Calculated properties

crystal	symmetry	case	theory	remark	result
SrSnF6	R-3m	-	GGA-PBEsol	without LO-TO splitting	top optical phonon 579 cm⁻¹
Zr2AgIn	Pmmm	-	GAM	-	energy of formation -0.1 eV per atom
GaZnMgAgS₄	I4̄, tetragonal	-	SevenNet-0 (machine-learned potential)	-	shear modulus (Hill average) 20.43 GPa; Young's modulus (Hill average) 54.89 GPa; highest zone-centre vibration of the computed cell 312.9 cm⁻¹; energy of mixing from AgZn2GaS4 and AgMg2GaS4 in the I-42m structure -0.015 meV/atom; Poisson's ratio (Hill average) 0.344; longitudinal speed of sound in a polycrystal 4.782 km/s
Ag3NbS3Se	R3m	-	DFT-LDA	-	hole mass (harmonic mean over directions) 0.633 m_e
RhTi₃Hf₂	R3̄m, rhombohedral	-	GGA-PBEsol	-	volume 17 Å³ per atom
CaZr2TeO8	Cmmm	-3% biaxial strain in the (001) plane	HSEsol	-	computed band gap 4.6 eV
Au₂PtBa₃As₃	R32, rhombohedral	-	GGA-PBEsol	-	volume 26 Å³ per atom
Y4SbP2Se	P2/m	-	GGA-PBEsol	-	lowest optical phonon at the zone centre (negative if imaginary) 90.93 cm⁻¹
Sb₄GaPAs₄	R3m, rhombohedral	keeping the In₄GaPAs₄ lattice	HSE12	-	computed band gap 0.0 eV
SnHfS₂Te₂	P3̄m1, trigonal	-	rVV10	-	lowest optical phonon at the zone centre (negative if imaginary) 26.99 cm⁻¹
SnCuAu₂	R3m, rhombohedral	under biaxial strain of -1% in the (101̄0) plane	GGA-PBEsol	without LO-TO splitting	top optical phonon 192 cm⁻¹
In₂Ni₃Sb	P6/mmm, hexagonal	-	MACE-MPA-0 (machine-learned potential)	without LO-TO splitting	top optical phonon 215 cm⁻¹
GaTaHfC	P3̄m1, trigonal	-	AM05	-	computed band gap 0.0 eV
zirconium monotelluride	I4₁md, tetragonal	-	SOGGA11	without LO-TO splitting	top optical phonon 197 cm⁻¹
TiAl₂SrO₆	R3̄, rhombohedral	-	rigid-ion Morse (force field)	-	volume 13 Å³ per atom
Zr₃P₄	I4̄3d, cubic	-	PET-OMat-S (machine-learned potential)	-	longitudinal speed of sound in a polycrystal 6.147 km/s; transverse speed of sound in a polycrystal 3.209 km/s; elastic Debye temperature 411.5 K
AlTi₂LaC	P4/mmm, tetragonal	-	r2SCAN meta-GGA	-	volume 19 Å³ per atom
In₃Pd₂Ni	P3̄m1, trigonal	-	HSE06 hybrid DFT	-	computed band gap 0.0 eV
PtSrO₃	Imma, orthorhombic	under biaxial strain of +2% in the (100) plane	HISS	-	volume 12 Å³ per atom
CdCu₂SiSTe₂Se	Cm, monoclinic	[100], [010] shear strain component = +2.4%	r2SCAN meta-GGA	-	lowest optical phonon at the zone centre (negative if imaginary) 43.99 cm⁻¹
Pt₃HfS₈	P3̄m1, trigonal	keeping the TiPt₃S₈ lattice	r2SCAN+D3(BJ)	-	mean distance to the nearest neighbour 2.412 Å; mean distance from the Hf site to its 6 nearest neighbours 2.515 Å
Ni₂SrSi₂N	Fmmm, orthorhombic	-	r2SCAN meta-GGA	-	density of states within about 0.4 eV of the Fermi level 0.343 states/eV per atom
BeKN	Cmce, orthorhombic	-	GGA-PBEsol	-	shear modulus (Hill average) 46.16 GPa; Young's modulus (Hill average) 108.2 GPa; Poisson's ratio (Hill average) 0.172; longitudinal speed of sound in a polycrystal 6.766 km/s; transverse speed of sound in a polycrystal 4.258 km/s
Sc₂H₂FBr₃	P3m1, trigonal	-	HSE06+D3	-	computed band gap 4.0 eV